Simulation summary

1. isolated Pt adatom on Rh(111) under 1.5% biaxial tensile strain: PBEsol nearest-neighbor Rh distance at the saddle point of the minimum-barrier hop 2.46 Å, z_TS − z_top(clean) for the lowest-barrier hop 1.96 Å, atoms-in-molecules (AIM) charge at the saddle point of the minimum-barrier hop -0.23 e, magnitude of the adatom's Hirshfeld magnetic moment (spin only) at the easiest hop's transition state 0.00 μ_B
2. reactant complex of the gas-phase protolysis Ni(dmap)2 + N2H4 → Ni(NH2NH)(dmap) + Hdmap, singlet; Hdmap: 1-dimethylamino-2-propanol, dmap: 1-dimethylamino-2-propoxide: ωB97X-D3(BJ) H–O separation for the bond created by the reaction 2.00 Å, H-O Mayer bond order (bond formed by the reaction) 0.08
3. hydroxyl-covered hexagonal La2O3(0001) bearing 10.0 OH groups per square nanometer, C atom (in C4H10Al; bonded to 3 H and C; one of 2 alike) of the adsorbed product of the step O-H* + AlEt3 → O-AlEt2* + C2H6, coverage 0.83 per nm²: r2SCAN ΔSCF on r2SCAN+rVV10 geometries (remark: not checked against measurements; one of several forms of this termination; the surface is metastable, as it has a lower form; the product may have lower forms; a little less sure, as it converged slowly) C 1s BE shift from gas-phase Et3Al (reference atom: C bonded to 3 H and C) -1.57 eV, final-state part of the C 1s XPS binding-energy shift relative to C bonded to 3 H and C in isolated AlEt3 -0.96 eV
4. V_O–Cl complex near the o-Hf0.5Zr0.5O2(100)/a-Al2O3 interface, 0.0 Å into the amorphous Al2O3 from interface 1: HSE06 (remark: one site in one model) integrated spin density in charge state -1 0.00 μ_B, nearest-neighbour distance of the Cl atom (Cl–Al), q = -1 2.399 Å, IAO charge on the chlorine atom (q = -1) -0.07 e
5. amorphous Ga-Zn mixed oxide with a molar Ga-to-Zn ratio of 5:1, Ga atom (with a share of the trapped electrons; neighbours O at 1.87, 1.87 and 1.94 Å; nearest metal Ga at 2.39 Å; 1.63 Å from the defect) at an O vacancy with one H 2.2 Å away (charge -1; as H on metal; the missing O was bonded to 2 Ga and 1 Zn; the metals nearest to the vacant site are Ga at 1.6 Å, Ga at 1.7 Å, Zn at 2.4 Å, Ga at 3.0 Å and Ga at 3.1 Å): r2SCAN (remark: such values missed their lab check; a learned potential made the glass; metals trap two of the electrons) C_Q (e²qQ/h) of ⁷¹Ga -21.0 MHz, η_Q 0.85
6. beta-Ga2O3, Fe–Al defect pair (Fe_Ga–Al_Ga), charge +1, spin 2, on the Ga site with 6 O at a mean 2.00 Å and the Ga site with 6 O at a mean 2.00 Å, about C1 symmetry, nucleus: O with 2 Ga at 1.87 to 1.99 Å, 1 Al at 1.97 Å and 1 Fe at 2.18 Å, 2.18 Å from the atom with the most spin: HSE06 (remark: the ground state is unsure) site-projected net spin of p character (PAW sphere) 0.073 electrons
7. interstitial Mo in amorphous BN with sp²-hybridized bonding, mean over cells' lowest sites: PBEsol on r2SCAN geometries (remark: not checked against measurements; the glass is a bond-switching model; an electronic state is unsure; this method may prefer other sites) (+1/0) donor level above the valence band 1.02 eV
8. amorphous HfO2 with 6.7 F atoms/nm², surface Hf atom (bonded to 5 O and F, and to F of the adsorbate; 3.2 Å below the adsorbate-free surface's top heavy atom) beside reacted HF (split into F (on Hf) and H (on O)), coverage 0.84 per nm²: r2SCAN ΔSCF on r2SCAN+rVV10 geometries (remark: its lab check passed, but had no case like this; one small patch, and a learned potential made the glass; the surface is metastable, as it has a lower form; its calibration, in a metal, may not carry over; other products may be lower; less sure for a transition metal in a compound) E_B(Hf 4f7/2) (adsorbate-free surface E_vac = 0, calibrated to one experimental line) 22.39 eV
9. Aurivillius-phase SrBi2Ta2O9 [Cmc21, No. 36], Ir at the Bi position, in the growth that favours it most, with chemical potentials relative to the elements of 0 eV for Ir and -1.24 eV for Bi: r2SCAN with HSE06 band edges (remark: not checked against measurements) defect formation energy of the -1 charge state for E_F at the valence band edge 5.53 eV, defect formation energy of the -2 charge state for E_F at the valence band edge 8.83 eV, formation energy ΔE_f with the Fermi level at the center of the bandgap 2.30 eV
10. amorphous In-Ga-Zn oxide (In:Ga:Zn = 4:1:1), O atom (bonded to 3 In; 3.98 Å from the defect) at interstitial H (charge -1; as H on metal; nearest metals In at 1.8 Å, In at 3.1 Å, In at 3.4 Å, In at 3.5 Å and In at 3.5 Å): r2SCAN (remark: not checked against measurements; a learned potential made the glass; usually not the lowest form at this charge; without the cell's charged background, about 0.2 eV higher per unit of positive charge; with the core hole its sign may differ) O 1s XPS binding energy shift (initial-state approximation) referenced to the mean of all O sites in the defect-free film -0.61 eV, O 1s BE shift (initial state only, same atom, defective minus pristine) -0.07 eV
11. pristine (100) face of ZrN, ordered monolayer of the carboxylic acid C13H26O2 (R-COOH → RCOO* + ½ H2, R = dodecyl), 4.77 molecules per nm², 1 per cell: rev-vdW-DF2 (remark: this kind of calculation missed its lab check) SAM thickness (uncoated surface's top atom to molecules' top atom, H atoms excluded) 16.1 Å
12. amorphous Ga-Zn mixed oxide with a molar Ga-to-Zn ratio of 1:5, O atom (bonded to 4 Zn; 3.20 Å from the defect) at an O vacancy holding one H (charge +1; as H on metal; the missing O was bonded to 4 Zn; nearest metals Zn at 1.8 Å, Zn at 1.9 Å, Zn at 2.6 Å, Zn at 2.7 Å and Zn at 3.1 Å): LAK on r2SCAN geometries (remark: such values missed their lab check; a learned potential made the glass) ¹⁷O C_Q 2.46 MHz
13. Si(111):H (one H per top Si atom) plus 10.4 nm⁻² of extra H, recoil ejection of H from the surface, kick along the outward normal to the H atom, which has 1 H-Si bond to the surface and is outermost, 1.15 nm² cell at 0 K, one trajectory after a recoil of 3.809 eV: r2SCAN molecular dynamics max. H restoring force 3.06 eV/Å, displacement of H along the outward surface normal at the maximum restoring force 0.53 Å, outgoing angle θ_out measured from the normal as the H gets clear of the surface 7 deg, E_kin,∥(H) on clearing the surface 0.00 eV, slab kinetic energy as the H atom clears the surface 0.06 eV, max. displacement in the slab as the H gets clear 0.22 Å
14. amorphous Si2N2O with 1.7 NH2, 3.4 OH and 3.4 NH per nm², O atom (bonded to C, and to Si of the surface; accepting an H bond from O) of intact adsorbed butanal, coverage 0.85 per nm²: HSE06 ΔSCF on r2SCAN+rVV10 geometries (remark: its lab check passed, but had no case like this; one small patch, and a learned potential made the glass; the surface is metastable, as it has a lower form) E_B(O 1s) (adsorbate-free surface E_vac = 0, calibrated to one experimental line) 536.93 eV, O 1s core-level shift with respect to the substrate line 0.61 eV
15. α-cristobalite SiO2(101) with 4.9 single silanols per nm², band of the Si-O stretch of OH bonded to Si (one mode per cell) at the reacting site after the step O-HfCl3* + H2S → O-HfCl2(SH)* + HCl (earlier: HfCl4 binds at O-H and loses Cl as HCl), 1.6 nm² cell: rev-vdW-DF2 (remark: the product may have lower forms) d_avg of the bonds involved in the stretching mode 1.628 Å
16. pristine (10-10) face of AlN, ordered monolayer of the carboxylic acid C13H26O2 (R-COOH → RCOO* + H*, R = dodecyl, H* on a surface anion), 4.32 molecules per nm², 2 per cell: rev-vdW-DF2 (remark: this kind of calculation missed its lab check; such changes were mostly too negative) change in work function after coating, taken as the vacuum-level step with band bending neglected -0.52 eV
17. hydroxylated α-Al2O3(0001), with 15.3 bridging OH per nm², reaction O-WF5* + H2O → O-WF4(OH)* + HF (co-reactant's ligand exchange; following O-H* + WF6 → O-WF5* + HF; the grafted W is bonded to one O of the surface), 1.37 nm² cell: r2SCAN+rVV10 (remark: this method missed its lab check on barriers) E_a (from the adsorbed state) 0.94 eV, E(TS) − E(separated reactants) 0.21 eV
18. amorphous In-Ga oxide (In:Ga = 1:2), O atom (bonded to 2 In and 1 Ga; 1.65 Å from the defect) at interstitial H (charge +1; as a hydroxyl; nearest metals Ga at 2.3 Å, Ga at 2.4 Å, In at 2.5 Å, Ga at 3.0 Å and In at 3.0 Å): LAK on r2SCAN geometries (remark: such values missed their lab check; a learned potential made the glass) ¹⁷O C_Q -3.44 MHz
19. rock salt Al0.67Sc0.33N with P on 4.17% of the anion sites, stress-free, one quasi-random Al32Sc16P2N46 cell: LDA (remark: the same calculation in r2SCAN+rVV10 missed its lab check) total energy relative to the wurtzite structure 79.1 meV per formula unit
20. anion-doped polar o-Hf0.5Zr0.5O2 with 1.56% of the anion sites occupied by C and 1.56% of the O sites vacant as charge compensation, stress-free, one quasi-random Hf16Zr16CO62 cell: r2SCAN+rVV10 (remark: not checked against measurements) lattice constant a 5.229 Å, b-axis lattice parameter 5.059 Å, c 5.085 Å
21. inward diffusion of F at the Si/Ti-terminated TiSi(210) surface, axes b < c < a, 1.0 F atoms/nm², from its most stable site on the surface to that up to 2.15 Å deep: RPBE on rescaled rev-vdW-DF2 geometries (remark: not checked against measurements) overall activation barrier E_a (not ZPE-corrected) 3.45 eV
22. surface reaction NH3(ads) + O(ads) → NH2(ads) + OH(ads) on Ru(10-15) bearing 8.9 preadsorbed O per nm², 1.35 nm² cell: harmonic transition-state theory on rev-vdW-DF2 (remark: this method missed its lab check on clean surfaces' barriers; the layer rearranges into a higher form than its reference, and a lower one may exist; the search may have missed a lower arrangement of the layer) log₁₀(k_1/s⁻¹), forward step, per site with θ = 1 for each adsorbed reactant, T = 200 °C 0.7, log₁₀(k_1/s⁻¹), forward step, per site with θ = 1 for each adsorbed reactant, T = 300 °C 2.9, log₁₀(k_1/s⁻¹), forward step, per site with θ = 1 for each adsorbed reactant, T = 400 °C 4.4
23. InP (F-43m) with Hf on 3.12% of the In sites (6.1×10²⁰ cm⁻³), periodic array of neutral dopants, at the undoped r2SCAN+rVV10 lattice, no spin-orbit coupling: LAK on r2SCAN geometries (remark: not checked against measurements; dopant states pin the Fermi level, so the carrier count is an estimate) penetration of the Fermi level into the rigid conduction band of the undoped host filled with as many electrons 0.202 eV, Fermi-level DOS of the undoped crystal in the rigid-band approximation (RBA) at the same electron density n 1.7e+20 per eV per cm³
24. diamond (C), substitutional Ga atom, charge +1, spin 1, about C3v symmetry, nucleus: C with 4 C at 1.49 to 1.56 Å, 1.49 Å from the atom with the most spin, mean of 3 alike: r2SCAN on HSE06 geometries (remark: probably depends on the cell's size) site spin magnetisation (Voronoi-cell integration) 0.009 electrons
25. reaction SiCl* → Cl* + Si* on Si-terminated NbSi2(10-12) precovered with 3.9 N per nm², 1.53 nm² cell: harmonic transition-state theory on RPBE//rev-vdW-DF2 (remark: the surface itself rearranges; the layer has a lower arrangement that the search missed; the search may have missed a lower arrangement of the layer) log10 k_fwd (s⁻¹) at 200 °C 4.8, log10 k_fwd (s⁻¹) at 300 °C 6.1, log10 k_fwd (s⁻¹) at 400 °C 7.1
26. the aqueous cleavage of the Zr-O bond of Zr(OH)3-OZr(OH)3 (a cluster model of ZrO2) by F⁻, 4 further explicit waters, etchant at 1 mol/L, a path on which the metal first binds the new group: ωB97M-V/SMD//B3LYP-D4 (remark: this method missed its lab check; the metal has fewer neighbors than in many solids, so may react far more easily than its film; the metal may hold too few waters; ωB97M-V's barriers on metals are below measured ones; forms with a further bridge, which can be much lower, were left out) ΔG‡(25 °C, largest rise from reactants or any earlier minimum) 52.1 kJ mol⁻¹, log10 of the per-bond transition state theory rate in s⁻¹ at 25 °C in 1 M etchant 3.7
27. hydrogenated amorphous silicon carbonitride (SiCN:H) with 21% H (modelled as Si46N32C26H28), reaction Si-N + H2 → Si-H + H-N of one molecule with one Si-N bond, at one 1.81 Å bond picked as typical, with the attacked Si bonded to 3 N and 1 C, and the leaving N to 3 Si at angles of 113° and 121° to the bond, at the transition state: r2SCAN+rVV10 (remark: the glass is a bond-switching model; other bonds change too) imaginary normal-mode frequency with the remainder of the glass matrix immobilized 1380 cm-1, distance of the departing nitrogen atom from the attacked silicon atom 2.06 Å, distance from the molecule-derived attacking H to the attacked Si site 1.75 Å, H(attacking)–H(transferred) distance 1.00 Å, r(leaving N···transferred H) 1.32 Å
28. ZnO, Cr at the Zn position, charge +2, 2 unpaired electrons: PBEsol Cr self-force constant along the softest principal axis 24.9 eV/Å², on-site force constant of Cr along the intermediate principal axis 26.8 eV/Å², on-site force constant of Cr along the stiffest direction 26.8 eV/Å²
29. S/Mo(100) at a coverage of 2.5 atoms/nm², recoil ejection of Mo from the surface, kick along the outward normal to the Mo atom, which has 9 Mo-Mo and 1 Mo-S bonds to the surface and lies 0.98 Å below the highest atom, 0.79 nm² cell at 0 K: RPBE on r2SCAN geometries (remark: the same calculation in r2SCAN missed its lab check on differences between elements' cohesive energies) neutral Mo removal energy at frozen geometry 6.44 eV
30. gaseous NbF4, name: niobium tetrafluoride: G0W0@ωB97X-D3(BJ)//ωB97X-D3(BJ) (remark: not checked against measurements) ionisation energy of occupied level 1, counted from the highest, degenerate levels grouped 8.9 eV, ionisation energy of occupied level 2, counted from the highest, degenerate levels grouped 15.4 eV, ionisation energy of occupied level 3, counted from the highest, degenerate levels grouped 15.7 eV, ionisation energy of occupied level 4, counted from the highest, degenerate levels grouped 16.1 eV, ionisation energy of occupied level 5, counted from the highest, degenerate levels grouped 16.8 eV, ionisation energy of occupied level 6, counted from the highest, degenerate levels grouped 17.5 eV
31. NH2/NH-terminated β-Si3N4(0001) with 6.0 NH2 nm⁻² and 6.0 NH nm⁻², adsorbed product of the step Co(CO)3(NO) → Co(CO)2(NO)* + CO, coverage 0.67 per nm²: r2SCAN on r2SCAN+rVV10 geometries (remark: the product may have lower forms) adsorbate-induced VL shift vs. the surface before adsorption 1.04 eV
32. gaseous SeH(iPr), name: hydrido(isopropyl)selenium: ωB97M-V//ωB97X-D3(BJ) (remark: the ion is at best metastable) weight of Se-centered 4p orbitals in the fragmented anion's excess-electron orbital 95 %, excess-electron orbital RMS radius, dissociated anion 1.7 Å